GGA-PBEsol gives a neutral Se interstitial in ordered Sb2Se0.5Te2.5 (P-1, triclinic) (30-atom host supercell) a largest displacement magnitude among host-lattice atoms of 0.902 angstrom. DFT-LDA predicts that a neutral Se interstitial in PbSe2Sn (R-3m, rhombohedral) (28-atom host supercell) has a largest displacement magnitude among host-lattice atoms of 1.260 angstrom. GGA-PBEsol predicts that a neutral H interstitial in CuAu-ordered Ga0.5Al0.5N (P-4m2, tetragonal) (32-atom host supercell) has a largest displacement magnitude among host-lattice atoms of 0.279 angstrom. r²SCAN predicts that a neutral F interstitial in AlN4Y3 (P-43m, cubic) (32-atom host supercell) has a largest displacement magnitude among host-lattice atoms of 2.128 angstrom. GGA-PBEsol gives a neutral H interstitial in rock-salt TlBr (Fm-3m) (32-atom cell) a largest displacement magnitude among host-lattice atoms of 0.426 angstrom. GGA-PBE gives a neutral Li interstitial in trigonal elemental selenium (27-atom host supercell) a largest displacement magnitude among host-lattice atoms of 0.340 angstrom. r²SCAN gives a neutral Au interstitial in KAuS (Cmcm) (24-atom cell) a largest displacement magnitude among host-lattice atoms of 0.599 angstrom. rev-vdW-DF2 gives a neutral F interstitial in ordered MoSe1.5Te0.5 (P3m1, trigonal) (24-atom host supercell) a largest displacement magnitude among host-lattice atoms of 0.398 angstrom. PBE+D3(BJ) predicts that a neutral S interstitial in SnPtS4 (P2/m) (24-atom cell) has a largest displacement magnitude among host-lattice atoms of 1.377 angstrom. r²SCAN gives a neutral H interstitial in orthorhombic strontium hafnium oxide (Pnma, orthorhombic) (40-atom host supercell) a largest displacement magnitude among host-lattice atoms of 0.151 angstrom. GGA-PBEsol predicts that a neutral H interstitial in BaBiClSr (P4/mmm, tetragonal) (32-atom host supercell) has a largest displacement magnitude among host-lattice atoms of 0.407 angstrom. GGA-PBEsol predicts that a neutral O interstitial in KFeF3 (potassium trifluoroferrate(II)) (I4/mcm, tetragonal) (30-atom host supercell) has a largest displacement magnitude among host-lattice atoms of 2.590 angstrom. GGA-PBEsol predicts that a neutral C interstitial in C3Hf2NTi2 (R-3m, rhombohedral) (32-atom host supercell) has a largest displacement magnitude among host-lattice atoms of 0.390 angstrom. GGA-PBEsol gives a neutral O interstitial in Li8O6Ti (P6_3cm, hexagonal) (30-atom host supercell) a largest displacement magnitude among host-lattice atoms of 0.942 angstrom. GGA-PBE predicts that a neutral S interstitial in Rb4VS4 (P-43m) (36-atom cell) has a largest displacement magnitude among host-lattice atoms of 1.143 angstrom. GGA-PBE predicts that a neutral H interstitial in galena (lead sulphide) (32-atom host supercell) has a largest displacement magnitude among host-lattice atoms of 0.259 angstrom. GGA-PBEsol predicts that a neutral H interstitial in rutile-type silicon(IV) oxide (24-atom host supercell) has a largest displacement magnitude among host-lattice atoms of 0.204 angstrom. PBE+D3(BJ) gives a neutral Pt interstitial in ordered PtS1.5Te0.5 (P3m1, trigonal) (24-atom host supercell) a largest displacement magnitude among host-lattice atoms of 0.409 angstrom. GGA-PBEsol predicts that a neutral F interstitial in Mg3Sb2 (P-3m1) (30-atom cell) has a largest displacement magnitude among host-lattice atoms of 0.548 angstrom. r²SCAN predicts that a neutral C interstitial in Ge2HfSi2Ti (F222, orthorhombic) (36-atom host supercell) has a largest displacement magnitude among host-lattice atoms of 0.305 angstrom. GGA-PBEsol predicts that a neutral S interstitial in S3SbTl3 (R3m, rhombohedral) (28-atom host supercell) has a largest displacement magnitude among host-lattice atoms of 1.282 angstrom. GGA-PBEsol predicts that a neutral Al interstitial in AlGaO6Sc2 (R3, rhombohedral) (40-atom host supercell) has a largest displacement magnitude among host-lattice atoms of 0.836 angstrom. GGA-PBE predicts that a neutral H interstitial in NbN (niobium(III) nitride) (I4_1md, tetragonal) (36-atom host supercell) has a largest displacement magnitude among host-lattice atoms of 0.068 angstrom. GGA-PBEsol predicts that a neutral N interstitial in Cu5Zr (F-43m, cubic) (24-atom host supercell) has a largest displacement magnitude among host-lattice atoms of 0.399 angstrom. r²SCAN gives a neutral Ar interstitial in CrB-type SiYb (32-atom host supercell) a largest displacement magnitude among host-lattice atoms of 0.229 angstrom. r²SCAN gives a neutral Al interstitial in ordered AlP0.8As0.2 (I-4, tetragonal) (40-atom host supercell) a largest displacement magnitude among host-lattice atoms of 0.166 angstrom. GGA-PBE gives a neutral Mn interstitial in Mn5O8 (C2/m, monoclinic) (26-atom host supercell) a largest displacement magnitude among host-lattice atoms of 0.441 angstrom. r²SCAN gives a neutral Sb interstitial in Al6As4SbP (C222) (24-atom cell) a largest displacement magnitude among host-lattice atoms of 1.479 angstrom. GGA-PBE gives a neutral B interstitial in B6Co21Fe2 (Fm-3m, cubic) (29-atom host supercell) a largest displacement magnitude among host-lattice atoms of 0.044 angstrom. r²SCAN predicts that a neutral Si-on-C antisite (site 2 of 3) in Ge2Si3C3Sn2 (P3m1) (30-atom cell) has a largest displacement magnitude among host-lattice atoms of 0.385 angstrom. GGA-PBEsol gives a neutral Cu interstitial in MgHgZnTe3 (P3m1) (24-atom cell) a largest displacement magnitude among host-lattice atoms of 0.925 angstrom. r²SCAN predicts that a neutral K interstitial in ordered KCl0.8I0.2 (C2/m, monoclinic) (30-atom host supercell) has a largest displacement magnitude among host-lattice atoms of 0.635 angstrom.